First-principles data

At the r2SCAN level, GaIn2Rh3 (Cmmm) shows an abs. cross section per particle volume (small sphere in water, 400–700 nm) of 18 μm²/μm³ and an abs. cross section per particle volume (small sphere in water, 700–1350 nm) of 6.7 μm²/μm³.

According to r2SCAN, NiCo3Mn4 (P4/mmm) has an abs. cross section per particle volume (small sphere in water, 400–700 nm) of 11 μm²/μm³ and an abs. cross section per particle volume (small sphere in water, 700–1350 nm) of 6.9 μm²/μm³.

According to r2SCAN, Pd2RhMg4 (Cmmm) has an abs. cross section per particle volume (small sphere in water, 400–700 nm) of 26 μm²/μm³ and an abs. cross section per particle volume (small sphere in water, 700–1350 nm) of 4.7 μm²/μm³.

According to r²SCAN+rVV10, Bi3SnPt4Ba2 (P-4m2) has an abs. cross section per particle volume (small sphere in water, 400–700 nm) of 22 μm²/μm³ and an abs. cross section per particle volume (small sphere in water, 700–1350 nm) of 7.3 μm²/μm³.

According to r2SCAN, MgRh6P4 (P-6m2) has an abs. cross section per particle volume (small sphere in water, 400–700 nm) of 12 μm²/μm³ and an abs. cross section per particle volume (small sphere in water, 700–1350 nm) of 5.8 μm²/μm³.

According to r2SCAN, W2B3 (Imm2) has an abs. cross section per particle volume (small sphere in water, 400–700 nm) of 13 μm²/μm³ and an abs. cross section per particle volume (small sphere in water, 700–1350 nm) of 5.2 μm²/μm³.

At the r2SCAN level, Zn5Cu2Hf4 (P2/m) shows an abs. cross section per particle volume (small sphere in water, 400–700 nm) of 19 μm²/μm³ and an abs. cross section per particle volume (small sphere in water, 700–1350 nm) of 5.1 μm²/μm³.

According to r2SCAN, BaN2 (I4/mmm) has an abs. cross section per particle volume (small sphere in water, 400–700 nm) of 47 μm²/μm³ and an abs. cross section per particle volume (small sphere in water, 700–1350 nm) of 5.6 μm²/μm³.

At the r2SCAN level, InNi2Ho2 (Cmmm) shows an abs. cross section per particle volume (small sphere in water, 400–700 nm) of 19 μm²/μm³ and an abs. cross section per particle volume (small sphere in water, 700–1350 nm) of 5.8 μm²/μm³.

At the r²SCAN+rVV10 level, NiNSe (P21/c) shows an abs. cross section per particle volume (small sphere in water, 400–700 nm) of 25 μm²/μm³ and an abs. cross section per particle volume (small sphere in water, 700–1350 nm) of 5.1 μm²/μm³.

According to r2SCAN, Zr5Sc (P-62m) has an abs. cross section per particle volume (small sphere in water, 400–700 nm) of 12 μm²/μm³ and an abs. cross section per particle volume (small sphere in water, 700–1350 nm) of 4.0 μm²/μm³.

At the r2SCAN level, PtNi3 (I4/mmm) shows an abs. cross section per particle volume (small sphere in water, 400–700 nm) of 13 μm²/μm³ and an abs. cross section per particle volume (small sphere in water, 700–1350 nm) of 3.3 μm²/μm³.

According to r²SCAN+rVV10, In3IrF (Cmmm) has an abs. cross section per particle volume (small sphere in water, 400–700 nm) of 15 μm²/μm³ and an abs. cross section per particle volume (small sphere in water, 700–1350 nm) of 32 μm²/μm³.

According to r2SCAN, Pd6La2B (P-3m1) has an abs. cross section per particle volume (small sphere in water, 400–700 nm) of 12 μm²/μm³ and an abs. cross section per particle volume (small sphere in water, 700–1350 nm) of 4.7 μm²/μm³.

According to r2SCAN, AlY4Ge4 (C2/m) has an abs. cross section per particle volume (small sphere in water, 400–700 nm) of 13 μm²/μm³ and an abs. cross section per particle volume (small sphere in water, 700–1350 nm) of 6.4 μm²/μm³.

At the r2SCAN level, BaCaPd2Ga2 (P-3m1) shows an abs. cross section per particle volume (small sphere in water, 400–700 nm) of 36 μm²/μm³ and an abs. cross section per particle volume (small sphere in water, 700–1350 nm) of 4.5 μm²/μm³.

At the r2SCAN level, InNiLa3 (C2/m) shows an abs. cross section per particle volume (small sphere in water, 400–700 nm) of 17 μm²/μm³ and an abs. cross section per particle volume (small sphere in water, 700–1350 nm) of 4.9 μm²/μm³.

At the r2SCAN level, CuTiP2 (P4/nmm) shows an abs. cross section per particle volume (small sphere in water, 400–700 nm) of 12 μm²/μm³ and an abs. cross section per particle volume (small sphere in water, 700–1350 nm) of 4.0 μm²/μm³.

At the r2SCAN level, Mg8Ag (I4/mmm) shows an abs. cross section per particle volume (small sphere in water, 400–700 nm) of 5.0 μm²/μm³ and an abs. cross section per particle volume (small sphere in water, 700–1350 nm) of 1.4 μm²/μm³.

According to r2SCAN, GaPt8Ca3 (R3m) has an abs. cross section per particle volume (small sphere in water, 400–700 nm) of 15 μm²/μm³ and an abs. cross section per particle volume (small sphere in water, 700–1350 nm) of 5.4 μm²/μm³.

According to r2SCAN, CoSe5 (P2/m) has an abs. cross section per particle volume (small sphere in water, 400–700 nm) of 10 μm²/μm³ and an abs. cross section per particle volume (small sphere in water, 700–1350 nm) of 3.7 μm²/μm³.

According to r2SCAN, Ag3Au8In2 (Cmmm) has an abs. cross section per particle volume (small sphere in water, 400–700 nm) of 26 μm²/μm³ and an abs. cross section per particle volume (small sphere in water, 700–1350 nm) of 2.4 μm²/μm³.

According to r²SCAN+rVV10, GaPd2Te3 (P-3m1) has an abs. cross section per particle volume (small sphere in water, 400–700 nm) of 16 μm²/μm³ and an abs. cross section per particle volume (small sphere in water, 700–1350 nm) of 3.1 μm²/μm³.

According to r2SCAN, SnIrZr6 (Pm-3) has an abs. cross section per particle volume (small sphere in water, 400–700 nm) of 15 μm²/μm³ and an abs. cross section per particle volume (small sphere in water, 700–1350 nm) of 3.3 μm²/μm³.